Simulation summary

crystal & space group & case & functional & remark & result \\
\hline
PtAu5 & C2/m & - & r²SCAN & - & a-axis lattice constant 9.553 angstrom; b-axis length 2.963 angstrom; unit cell dimension c 7.992 angstrom; theoretical density 19.08 g/cc; mean distance to the closest neighbouring atom 2.852 angstrom; lattice angle β of the conventional cell 114.8 ° \\
CsCl-type FeV & - & -1% biaxial strain in the (001) plane & PET-OMat-S (machine-learned potential) & - & lowest optical-branch frequency at the BZ center (negative for an imaginary mode) 206.4 cm⁻¹ \\
WS3 & P4/nmm & - & HSE06 & doubtful: it relaxed to a cell whose proportions differ from the given one's by over 8% & maximum zone-centre vibrational frequency of the computational cell 557.0 cm⁻¹ \\
Cu2ScGaSe4 & I-42m & - & MACE-MPA-0+D3(BJ) (machine-learned potential) & without LO-TO splitting & highest-frequency Γ mode without LO–TO splitting 259 cm⁻¹ \\
MgCdHg2Se4 & I-42m & - & LDA & doubtful: the gap is so narrow that the bands may be inverted & directionally averaged hole effective mass (harmonic mean) 0.087 m_e \\
TiAg & Pmma & +2.4% biaxial strain in the (010) plane & r²SCAN & - & magnetic moment per atom 0.69 Bohr magnetons per atom \\
Li2InGaSe4 & I-42m & - & PBEsol & - & effective mass of electrons 0.16 m_e \\
HgSnBi2 & I-42d & - & PET-OMat-S (machine-learned potential) & - & volume per atom 40.3 Å³ per atom \\